Task: estimate the r2SCAN + SOC result for positive charge carriers (holes) in rhombohedral CdAlSbSe [R3m, No. 160] (remark: The undoped crystal's own electrons and holes change the coefficient by 10 μV/K or more up to 10¹⁸ per cm³ at 900 K, and the second set's often at heavier doping and lower temperature too. Those values hang on the gap, and on giving electrons and holes the same relaxation time. r2SCAN usually makes a gap too narrow. HSE06 gives these bands a gap of 1.06 eV).
Answer: Seebeck coefficient at 900 K (doping 1e+18 per cm³) 472 μV/K, Seebeck coefficient at 900 K (doping 1e+19 per cm³) 362 μV/K, Seebeck coefficient at 900 K (doping 1e+20 per cm³) 190 μV/K and Seebeck coefficient at 900 K (doping 1e+21 per cm³) 80 μV/K

Q: What does r2SCAN + SOC give for conduction-band electrons in monoclinic PtSnS$_{4}$ [P2/m, No. 10] (remark: The undoped crystal's own electrons and holes change the coefficient by 10 μV/K or more up to 10¹⁸ per cm³ at 900 K, and the second set's often at heavier doping and lower temperature too. Those values hang on the gap, and on giving electrons and holes the same relaxation time. r2SCAN usually makes a gap too narrow. HSE06 gives these bands a gap of 1.82 eV)?
A: The Seebeck coefficient at 900 K (doping 1e+18 per cm³) is -724 μV/K, the Seebeck coefficient at 900 K (doping 1e+19 per cm³) is -546 μV/K, the Seebeck coefficient at 900 K (doping 1e+20 per cm³) is -351 μV/K and the Seebeck coefficient at 900 K (doping 1e+21 per cm³) is -171 μV/K.

Task: estimate the HSE06 + SOC result for conduction-band electrons in rhombohedral K$_{2}$LiAlH$_{6}$ [R$\bar{3}$m, No. 166].
Answer: Seebeck coefficient at 900 K (doping 1e+18 per cm³) -533 μV/K, Seebeck coefficient at 900 K (doping 1e+19 per cm³) -336 μV/K and Seebeck coefficient at 900 K (doping 1e+20 per cm³) -154 μV/K

Task: estimate the r2SCAN + SOC result for positive charge carriers (holes) in tetragonal DyIrSi$_{3}$ [I4mm, No. 107] (remark: The undoped crystal's own electrons and holes change the coefficient by 10 μV/K or more up to 10²¹ per cm³ at 300 K, up to 10²¹ at 600 K and up to 10²¹ at 900 K, and the second set's often at heavier doping and lower temperature too. Those values hang on the overlap, and on giving electrons and holes the same relaxation time. In the DFT code and without spin-orbit coupling, HSE06 gives these bands no gap).
Answer: Seebeck coefficient at 900 K (doping 1e+18 per cm³) 5 μV/K, Seebeck coefficient at 900 K (doping 1e+19 per cm³) 5 μV/K, Seebeck coefficient at 900 K (doping 1e+20 per cm³) 5 μV/K and Seebeck coefficient at 900 K (doping 1e+21 per cm³) 6 μV/K

Task: estimate the r2SCAN + SOC result for positive charge carriers (holes) in orthorhombic CdSiN$_{2}$ [Pna2$_{1}$, No. 33].
Answer: Seebeck coefficient at 900 K (doping 1e+18 per cm³) 758 μV/K, Seebeck coefficient at 900 K (doping 1e+19 per cm³) 559 μV/K, Seebeck coefficient at 900 K (doping 1e+20 per cm³) 362 μV/K and Seebeck coefficient at 900 K (doping 1e+21 per cm³) 175 μV/K

Q: What does r2SCAN + SOC give for positive charge carriers (holes) in monoclinic C$_{6}$H$_{4}$Cu$_{2}$N$_{4}$S$_{2}$ [P2$_{1}$/c, No. 14] (remark: The undoped crystal's own electrons and holes change the coefficient by 10 μV/K or more up to 10¹⁹ per cm³ at 900 K, and the second set's often at heavier doping and lower temperature too. Those values hang on the gap, and on giving electrons and holes the same relaxation time. r2SCAN usually makes a gap too narrow. HSE06 gives these bands a gap of 2.05 eV)?
A: The Seebeck coefficient at 900 K (doping 1e+18 per cm³) is 515 μV/K, the Seebeck coefficient at 900 K (doping 1e+19 per cm³) is 570 μV/K, the Seebeck coefficient at 900 K (doping 1e+20 per cm³) is 384 μV/K and the Seebeck coefficient at 900 K (doping 1e+21 per cm³) is 190 μV/K.

Task: estimate the r2SCAN + SOC result for electrons in Zr2Ni2GaSb [I-42d] (remark: The undoped crystal's own electrons and holes change the coefficient by 10 μV/K or more up to 10¹⁸ per cm³ at 600 K and up to 10¹⁹ at 900 K, and the second set's often at heavier doping and lower temperature too. Those values hang on the gap, and on giving electrons and holes the same relaxation time. HSE06 gives these bands a gap of 0.71 eV).
Answer: Seebeck coefficient at 900 K (doping 1e+18 per cm³) -286 μV/K, Seebeck coefficient at 900 K (doping 1e+19 per cm³) -388 μV/K, Seebeck coefficient at 900 K (doping 1e+20 per cm³) -315 μV/K and Seebeck coefficient at 900 K (doping 1e+21 per cm³) -137 μV/K

Q: What does HSE06 + SOC give for positive charge carriers (holes) in tetragonal BaAu$_{2}$Te$_{2}$ [I4$_{1}$/amd, No. 141]?
A: The Seebeck coefficient at 900 K (doping 1e+18 per cm³) is 646 μV/K, the Seebeck coefficient at 900 K (doping 1e+19 per cm³) is 448 μV/K, the Seebeck coefficient at 900 K (doping 1e+20 per cm³) is 256 μV/K and the Seebeck coefficient at 900 K (doping 1e+21 per cm³) is 89 μV/K.